DFT results

Within r²SCAN shifted to the HSE06 gap, HgNp(PO₄)₂ in C2/m, No. 12 is found to have a refractive index n along [010] at λ = 589 nm of 1.69, a refractive index nc at 589 nm of 1.71 and a refractive index n at 589 nm for polarisation normal to (100) of 1.76.

Na₅AsS₄Cl₂ in Amm2, No. 38 was studied in r²SCAN+rVV10 shifted to the HSE06 gap, where its refractive index na at 589 nm equals 1.87, its refractive index n along [010] at λ = 589 nm equals 1.91 and its refractive index nc at 589 nm equals 1.92.

CaAgCrF6 in P-31c was studied in r²SCAN+U shifted to the HSE06 gap, where its ordinary refractive index at 589 nm equals 1.56 and its refractive index nc at 589 nm equals 1.53.

Within r²SCAN shifted to the HSE06 gap, Ag3PdF7 in Cm is found to have a principal refractive index at 589 nm (axis inclined 13° to c) of 2.75, a refractive index n along [010] at λ = 589 nm of 2.76 and a refractive index at 589 nm in a direction 41° from the a axis of 4.67.

Pu₂(CN₂)₃ in C2/m, No. 12 was studied in r²SCAN shifted to the HSE06 gap, where its refractive index na at 589 nm equals 1.91, its refractive index n along [010] at λ = 589 nm equals 1.94 and its index of refraction at 589 nm for light polarized perpendicular to the ab-plane equals 2.76.

Cu2GaAlSe4 in I-42m was studied in r²SCAN shifted to the HSE06 gap, where its ordinary refractive index at 589 nm equals 2.86 and its refractive index nc at 589 nm equals 3.09.

Within r²SCAN shifted to the HSE06 gap, NdSmO₂(O₂) in Cm, No. 8 is found to have a principal refractive index at 589 nm (axis inclined 42° to c) of 1.94, a refractive index n along [010] at λ = 589 nm of 1.95 and a refractive index at 589 nm in a direction 35° from the a axis of 2.06.

C₈H₇BF₄O₂Si in P1̄, No. 2 was studied in r²SCAN+rVV10 shifted to the HSE06 gap, where its refractive index at 589 nm in a direction 24° from the a axis equals 1.48, its RI at 589 nm (vibration direction 19° from b) equals 1.74 and its principal refractive index at 589 nm (axis inclined 17° to c) equals 1.77.

Within r²SCAN shifted to the HSE06 gap, Ru₂SeS₃ in P2₁, No. 4 is found to have a refractive index at 589 nm in a direction 43° from the a axis of 4.06, a refractive index n along [010] at λ = 589 nm of 4.08 and a principal refractive index at 589 nm (axis inclined 42° to c) of 4.12.

Within r²SCAN shifted to the HSE06 gap, LiThF₅ in I4₁/a, No. 88 is found to have an ordinary refractive index at 589 nm of 1.52 and a refractive index nc at 589 nm of 1.51.

Within r²SCAN shifted to the HSE06 gap, Ba₂CeThO₆ in P2₁/c, No. 14 is found to have an index of refraction at 589 nm for light polarized perpendicular to the ab-plane of 2.02, a refractive index n along [010] at λ = 589 nm of 2.02 and a refractive index na at 589 nm of 2.04.

Within r²SCAN+rVV10 shifted to the HSE06 gap, C₈HCsN₄O₂ in P1̄, No. 2 is found to have a RI at 589 nm (vibration direction 44° from b) of 1.53, a principal refractive index at 589 nm (axis inclined 38° to c) of 2.03 and a RI at 589 nm (vibration direction 49° from b) of 2.73.